Computed values

Calculations on an atomically thin sheet of Hf₂TiS₅Se (lattice parameters set to Hf₂ZrS₅Se values) with PBEsol yield an ionisation energy of 6.12 eV.
With r2SCAN, we obtain for an atomically thin sheet of Sb₂SeTe₂ an ionisation energy of 5.13 eV.
With PBEsol, we obtain for a sheet of ScTeI (remark: doubtful) an ionisation energy of 5.77 eV.
With PBE, we obtain for an atomically thin sheet of InGaSe₂ (uniaxial strain of +3.2% parallel to the shortest primitive vector) (remark: doubtful) an ionisation energy of 5.81 eV.
With PBEsol, we obtain for an atomically thin sheet of In₆TeSSe₄ (+3.2% in-plane uniaxial strain perpendicular to the shortest lattice vector, other dimensions fixed) (remark: doubtful) an ionisation energy of 5.57 eV.
Calculations on a sheet of MoTe2 with HSE06@PBE yield an ionisation energy of 4.93 eV.
With LDA, we obtain for a sheet of PbO an ionisation energy of 4.71 eV.
Calculations on a sheet of Ga6Se5S with SCAN (remark: doubtful) yield an ionisation energy of 6.11 eV.
With PBE, we obtain for a sheet of HfSTe (+1% biaxial strain in its plane) an ionisation energy of 4.64 eV.
With rSCAN, we obtain for an atomically thin sheet of FePTe₃ an ionisation energy of 5.14 eV.
With HSEsol, we obtain for a sheet of CrOBr (+3% biaxial strain in its plane) an ionisation energy of 7.26 eV.
Calculations on a sheet of GeCrTe3 with PBE yield an ionisation energy of 4.80 eV.